Compound  Case  Theory  Remark  Transition level below conduction band (+1/-1) [eV]
fluorine-on-oxygen substitutional defect in InGaZnO4 (amorphous)  at an O site originally bonded to Ga at 1.83 Å, In at 2.11 Å, In at 2.18 Å, In at 2.27 Å  HSE06 (relaxed in HSE06)  a learned potential made the glass; not checked against measurements; one site in one model; includes a lasting rearrangement of the glass  -0.79